Computed values

compound, symmetry, system, functional, remark, result, experimental value
K2Li2ZrTe4, No. 21, -, PBEsol, -, direction-averaged hole mass mh (harmonic mean) 0.582 m₀; isotropic shear modulus μ (Hill approximation) 6.45 GPa; E_VRH 16.83 GPa; isotropic Poisson ratio (VRH) 0.305; longitudinal sound velocity vl (polycrystalline) 2.439 km/s, -
TiSiC2, P-4m2, at 15 GPa, PET-OMat-S (machine-learned potential), -, "κl,avg (300 K) 49.69 W/(m K); κph(300 K) perpendicular to the c axis 64.54 W/(m K); lattice thermal conductivity in the c direction at 300 K 20.00 W/(m K); average κL at 300 K (isotopically pure) 51.88 W/(m K)", -
As4Se4I3Br, No. 8, -, rVV10, -, ΔHf -0.4 eV atom⁻¹, -
Ta2Co3Cu, No. 166, -, PBEsol, without LO-TO splitting, ω_max(Γ) 397 cm⁻¹, -
AgAuCuTaTe4, No. 16, -, TASK, -, calculated band gap 1.5 eV, -
Te2Se, No. 160, (0001) in-plane biaxial strain of -1.2%, r²SCAN+rVV10, -, strain energy per atom 2.332 meV atom⁻¹; mean in-plane normal stress in the tension-positive convention -0.988 GPa, -
Ba3HfSnPbO9, No. 156, using the Ba3HfTiSnO9 cell parameters, r²SCAN, without LO-TO splitting, ω_max(Γ) 858 cm⁻¹, -
1T-NbSe2, -, applied [11-20]–[0001] shear of +5.4%, rVV10, -, average nearest-neighbor distance ⟨dNN⟩ 2.634 Å; minimum first-shell distance around Se 2.634 Å; largest Se–ligand distance in the first coordination shell 2.644 Å, -
Mn3FeAl4, P4/mmm, -, r²SCAN, doubtful: it relaxed to a cell whose proportions differ from the given one's by over 8%, softest optical mode frequency at q = 0 (negative if unstable) 112.6 cm⁻¹, -
TiTeHI, No. 160, -, LDA, -, ΔHf -0.8 eV atom⁻¹, -
alpha-cristobalite GeO2, -, -, PET-OMAD-S (machine-learned potential), -, isotropic shear modulus μ (Hill approximation) 22.99 GPa; E_VRH 49.31 GPa; elastic stiffness constant C11 41.09 GPa; elastic stiffness constant C12 4.34 GPa; elastic stiffness constant C13 10.55 GPa; elastic stiffness constant C33 40.32 GPa, "GeO2 (amorphous): shear modulus = 18.7 GPa (glass, listed for glass transition range); GeO2 (amorphous, vitreous): Young's modulus = 45 GPa (77 K)"
half-Heusler TiPtGe, No. 216, "ε_[001] = -1%, uniaxial", LDA, without LO-TO splitting, ω_max(Γ) 256 cm⁻¹, -
Mg2AsP7, No. 1, (001) in-plane biaxial strain of -2%, PBEsol, -, strain energy per atom 5.530 meV atom⁻¹; mean in-plane normal stress in the tension-positive convention -2.294 GPa, -
CaZnO2, No. 63, -, MACE-MPA-0 (machine-learned potential), -, mean atomic volume 13 Å^3/atom, -
Nb2WTiC4, No. 8, -, SOGGA11, -, "near-Fermi-level density of states (DOS, window half-width ≈ 0.2 eV) 0.736 states/eV per atom", -
CsScHgBr6, P312, at 1 GPa, HSE06, -, calculated minimum vertical band gap 3.193 eV, -